Calculations on the Fe2ZnAl(100) surface [I-4m2, No. 119] (3.6 Å thick film) with HSE06 yield a magnetic moment per atom of 1.37 μB/atom. With r2SCAN, we obtain for a (110) surface slab of MnFe2PdNi2 (approximately 7 Å thick, with Co on the outermost Mn sites) a magnetic moment per atom of 1.83 μB/atom. Calculations on the (001) surface of Ti3VO8 [Immm] (9.7 Å film) with HSE06 yield a magnetic moment per atom of 0.08 μB/atom. With r2SCAN, we obtain for the Ti2Ag3(110) surface [P4/nmm, No. 129] (4.7 Å thick film) a magnetic moment per atom of 0.62 μB/atom. With HISS, we obtain for the Cs2IrOCl5(001) surface [Cmcm, No. 63] (4.3 Å thick film) a magnetic moment per atom of 0.22 μB/atom. With PBEsol, we obtain for SrCoZnP [P4/nmm, No. 129] a magnetic moment per atom of 0.07 μB/atom. Calculations on TiMnIrZn [F-43m, No. 216] with HSE06 yield a magnetic moment per atom of 1.00 μB/atom. Calculations on the BaFeN3(010) surface [C2/m, No. 12] (4.4 Å thick film) with HSE06 yield a magnetic moment per atom of 0.20 μB/atom. With r2SCAN, we obtain for ScHfCoZn [P4mm, No. 99] a magnetic moment per atom of 0.18 μB/atom. Calculations on HfTiMnRu [F-43m, No. 216] with r2SCAN (remark: doubtful) yield a magnetic moment per atom of 0.18 μB/atom. With PBEsol, we obtain for a (10-10) film of Hf2Ni4ZnGa (about 10 Å thick, with Co for the outermost Ni) a magnetic moment per atom of 0.07 μB/atom. With MS-PBEl, we obtain for a (10-10) surface slab of Fe3Sn (approximately 9 Å thick, with Pb on the outermost Sn sites) a magnetic moment per atom of 1.83 μB/atom. Calculations on the Co3PtNi3(0001) surface [P63/m, No. 176] (8.2 Å thick film) with r2SCAN+rVV10 yield a magnetic moment per atom of 1.23 μB/atom. With PBEsol, we obtain for TiAlO3 [Pnma, No. 62] a magnetic moment per atom of 0.20 μB/atom. With r2SCAN+SOC, we obtain for the TiFeCoGa(110) surface [F-43m, No. 216] (4.1 Å thick film) (remark: doubtful) a magnetic moment per atom of 0.42 μB/atom. Calculations on UPO4Cl [Cmcm, No. 63] with MS-PBEl yield a magnetic moment per atom of 0.29 μB/atom. With PBEsol, we obtain for Co10Ni5Pt [Immm, No. 71] a magnetic moment per atom of 1.27 μB/atom. With r2SCAN, we obtain for a (11-20) surface slab of CoCu2Al (approximately 8 Å thick, with Sn on the outermost Al sites) a magnetic moment per atom of 0.40 μB/atom. Calculations on Li2NiO2 [P-3m1, No. 164] with HSE12s yield a magnetic moment per atom of 0.40 μB/atom. With PBEsol, we obtain for VFePtPd [I-4m2, No. 119] (remark: doubtful) a magnetic moment per atom of 0.36 μB/atom. Calculations on NdSeF [P4/nmm, No. 129] with PBEsol yield a magnetic moment per atom of 1.00 μB/atom. Calculations on the RuFeAl2(110) surface [Fm-3m, No. 225] (8.3 Å thick film) with r2SCAN yield a magnetic moment per atom of 0.64 μB/atom. With PBEsol, we obtain for the TiFe2Al5(100) surface [I4/mmm, No. 139] (3.9 Å thick film) a magnetic moment per atom of 0.48 μB/atom. With r2SCAN, we obtain for the CoPdNi3(11-20) surface [R3m, No. 160] (3.8 Å thick film) a magnetic moment per atom of 0.98 μB/atom.